G₀W₀@r²SCAN, with spin-orbit coupling where it matters, at 300 K run on Ca4BiI5 (C2/m) finished: m*_DOS (holes, G0W0) = 1.22 m0
G₀W₀@HSE06, with spin-orbit coupling where it matters, at 300 K run on rhombohedral Hg₄ZnS₅ (R3m, rhombohedral), start: HSE06, carriers: holes finished: m*_DOS (holes, G0W0) = 1.78 m0
G₀W₀@r²SCAN, with spin-orbit coupling where it matters, at 300 K run on In2S3 (R-3c), start: r²SCAN, carriers: holes finished: m*_DOS (holes, G0W0) = 3.09 m0
G₀W₀@r²SCAN, with spin-orbit coupling where it matters, at 300 K run on monoclinic Na₂MgSiO₄ (Pc, monoclinic) finished: m*_DOS (holes, G0W0) = 5.87 m0
G₀W₀@r²SCAN, with spin-orbit coupling where it matters, at 300 K run on cubic In₃GaP₄ (P-43m, cubic) finished: m*_DOS (holes, G0W0) = 0.96 m0
G₀W₀@r²SCAN, with spin-orbit coupling where it matters, at 300 K run on RaIn2P2 (P63/mmc) finished: m*_DOS (holes, G0W0) = 0.21 m0
G₀W₀@r²SCAN, with spin-orbit coupling where it matters, at 300 K run on langasite-type barium tantalum gallium silicate finished: m*_DOS (holes, G0W0) = 6.18 m0
G₀W₀@r²SCAN, with spin-orbit coupling where it matters, at 300 K run on Mg3ZnO4 (Pm-3m) finished: m*_DOS (holes, G0W0) = 5.53 m0